{"compound": "wurtzite HgTe", "space_group": "P63mc", "method": "PBEsol+D3", "formation energy [eV per atom]": -0.1, "experiment": "HgTe (F-43m): formation enthalpy -7.6 kcal/mol (298 K)"}
{"compound": "Ti3VSi4", "space_group": "Pmmm", "method": "optB88-vdW", "remark": "doubtful: it includes the strain energy of another functional's geometry", "formation energy [eV per atom]": -0.4}
{"compound": "Zn6AsP2Br3", "space_group": "P2", "method": "PBEsol", "formation energy [eV per atom]": -0.4}
{"compound": "IrCoNiSi6", "space_group": "P3m1", "method": "PET-OMat-S (machine-learned potential)", "formation energy [eV per atom]": -0.4}
{"compound": "La2B3C", "space_group": "Amm2", "method": "SevenNet-0 (machine-learned potential)", "formation energy [eV per atom]": 0.2}
{"compound": "AlIn7Ga4Te2Se10", "system": "sheet", "method": "PET-OMat-S (machine-learned potential)", "formation energy [eV per atom]": -0.5}
{"compound": "SnGeSi10", "space_group": "Cm", "method": "PET-MAD-S 1.6 (machine-learned potential)", "formation energy [eV per atom]": 0.1}
{"compound": "HfZr4TaNbN7", "space_group": "Cm", "method": "PBEsol", "remark": "doubtful: it includes the strain energy of another functional's geometry", "formation energy [eV per atom]": -1.7}
{"compound": "Ba2SrTiMoO8", "space_group": "R3m", "method": "revPBE", "remark": "doubtful: it includes the strain energy of another functional's geometry", "formation energy [eV per atom]": -2.6}
{"compound": "Ta2O5 (ditantalum pentoxide)", "space_group": "Cmmm", "method": "PW91", "remark": "doubtful: it includes the strain energy of another functional's geometry", "formation energy [eV per atom]": -2.9, "experiment": "Ta2O5 (phase not stated): formation enthalpy -2040 kJ/mol (298 K)"}
{"compound": "IrSbS", "space_group": "Pmn2_1", "method": "PBE", "formation energy [eV per atom]": -0.4}
{"compound": "Pd5Pt7Zn2Al2", "space_group": "I-42m", "method": "PET-OMat-S (machine-learned potential)", "formation energy [eV per atom]": -0.5}
{"compound": "GeSi3", "space_group": "P2_1/m", "method": "SevenNet-0 (machine-learned potential)", "formation energy [eV per atom]": 0.0}
{"compound": "DyMn2Si2", "space_group": "I4/mmm", "method": "PBEsol", "formation energy [eV per atom]": -0.6}
{"compound": "AlBNAs", "space_group": "Cm", "method": "r2SCAN", "remark": "doubtful: it includes the strain energy of another functional's geometry", "formation energy [eV per atom]": -0.4}
{"compound": "TiPdSi2", "space_group": "P2_1/m", "method": "MS2", "remark": "doubtful: it includes the strain energy of another functional's geometry", "formation energy [eV per atom]": -0.4}
{"compound": "YCI", "space_group": "C2/m", "method": "LDA", "formation energy [eV per atom]": -1.1}
{"compound": "InAlO3", "space_group": "R32", "method": "LDA", "formation energy [eV per atom]": -2.6}
{"compound": "Na2Li4CdCl8", "space_group": "I4/mmm", "method": "PBEsol+D3(BJ)", "formation energy [eV per atom]": -1.9}
{"compound": "Sc2Se2Te", "space_group": "I-4m2", "method": "SevenNet-0 (machine-learned potential)", "formation energy [eV per atom]": -1.4}
{"compound": "Au4In4SnSb3", "space_group": "Amm2", "method": "PBEsol", "formation energy [eV per atom]": -0.1}
{"compound": "Zr4Ni2N", "space_group": "Fd-3m", "method": "PBEsol", "formation energy [eV per atom]": -0.9}
{"compound": "In5GaTe6", "system": "two-dimensional structure", "method": "PBEsol", "formation energy [eV per atom]": -0.3}
{"compound": "BiSc3SeTe5", "space_group": "Cm", "method": "PBE+D3(BJ)", "formation energy [eV per atom]": -0.9}